Within rSCAN, an isolated sheet of gallium(II) selenide is found to have an electron affinity of 3.71 eV. An isolated sheet of indium monotelluride was studied in DFT-LDA, where its electron affinity equals 4.39 eV. Within RPBE, an isolated sheet of ordered SnS₀.₇₅Se₀.₂₅ (isotropic in-plane strain of +1.5%) (remark: doubtful) is found to have an electron affinity of 3.11 eV. Within vdW-DF-C09, an isolated sheet of phosphorus (isotropic in-plane strain of +0.8%) is found to have an electron affinity of 4.23 eV. A sheet of BiSbSe3 was studied in PBE0@PBE, where its electron affinity equals 4.62 eV. An isolated sheet of palladium diselenide was studied in WC, where its electron affinity equals 4.01 eV. Within MS2, an isolated sheet of manganese iodide is found to have an electron affinity of 3.68 eV. A sheet of PbSe was studied in LAK, where its electron affinity equals 2.66 eV. Within LDA+U, a sheet of ZnH2O2 is found to have an electron affinity of 1.74 eV. An isolated sheet of ScSbSeTe₂ (isotropic in-plane strain of +2.4%) was studied in GGA-PBE (remark: doubtful), where its electron affinity equals 5.18 eV. An isolated sheet of cadmium(II) iodide (isotropic in-plane strain of -2%) was studied in PW91, where its electron affinity equals 3.94 eV. A sheet of Mo2S3Se was studied in DFT-LDA (remark: doubtful), where its electron affinity equals 4.02 eV. A sheet of GeBiSbTe4 was studied in PW91 (remark: doubtful), where its electron affinity equals 4.97 eV. A sheet of BiSb3S6 was studied in DFT-LDA (remark: doubtful), where its electron affinity equals 4.19 eV. A sheet of SnGeTe2 (+4% biaxial strain in its plane) was studied in HSE06 hybrid DFT (remark: doubtful), where its electron affinity equals 3.30 eV. A sheet of BiInSeTe2 was studied in GGA-PBE (remark: doubtful), where its electron affinity equals 4.82 eV.